compound  space group  case  observed  theory  remark  calculated band gap [eV]
K2AgBi intermetallic  Cmcm  -  -  HSE06@PBE  -  1.2
AgKGeO3  C2/c  -  -  PBE+D3(BJ)  -  0.9
(111)-oriented L12 Zn3Mn surface  -  8.8 Å film  -  optB86b-vdW  not the ground state  0.0
rock-salt ZnO  Fm-3m  (001) surface, 14.9 Å film  bulk ZnO (hexagonal, P63mc): band gap = 3.3 eV  PBEsol  -  0.8
cubic PbCsBr3  -  -  -  GW (G₀W₀@PBEsol)  -  2.2
chalcopyrite AgAlS2  I-42d  (110) surface, 6.0 Å film  bulk AgAlS2 (chalcopyrite, I-42d): band gap = 3.13 eV  PW91  -  1.9
(110)-oriented chalcopyrite GaCuSe2 surface  I-42d  9.8 Å film  bulk GaCuSe2 (chalcopyrite, I-42d): band gap = 1.67 eV (direct)  PBEsol  -  1.0
GeBrI  P3m1  -  -  LDA  -  2.0
Si7Ge  P-43m  -  -  PBEsol  -  0.3
(110)-oriented zinc-blende GaAs surface  -  16.3 Å film  bulk GaAs (zincblende, F-43m): band gap = 1.43 eV  GLLB-SC  -  1.3
ilmenite-type NbLiO3  -  -  NbLiO3 (trigonal, R3c): band gap = 4.0 eV  HSE03  -  5.2
rubidium tin oxide Rb2Sn2O3  R-3m  -  -  HSEsol  -  1.8
tantalum niobium telluride TaNbTe8  P422  (100) face, 19.4 Å film  -  HSE06  -  0.0
CdMgGe2O6  R3  -  -  r2SCAN+rVV10  -  3.2
GaInSeTe  C2  -  -  HSE06@PBE  -  0.9
(11-20)-oriented layered CoLiO2 surface  -  5.6 Å film  -  RPBE  -  0.0
(010)-oriented PbSO3 surface  P21/m  5.3 Å film  -  HSE06@PBE  -  4.4
GaBAl2N4  Pm  -  -  PBE  -  3.7
lithium aluminum gallium sulfide Li3Al2GaS6  C2  -  -  GW (G₀W₀@PBE)  -  3.5
InGaSe2  P-3m1  sheet, 3 layers  -  PBE+D3(BJ)  -  0.8
Sn2Pb2Se3S  I4/mmm  -  -  WC  -  0.0
In2SeS  R3m  sheet, 1 layer  -  PBE  -  1.7
ZrGa3 intermetallic  I4/mmm  (100) face, 3.9 Å film  -  LDA  -  0.0
SiGe  Cmc21  -  Si0.5Ge0.5 (alloy, amorphous): optical gap = 1.43 eV (film, hydrogenated a-Si,Ge:H, about 50 at.% Ge, magnetron sputtered, Tauc plot)  PBE0@PBE  -  1.5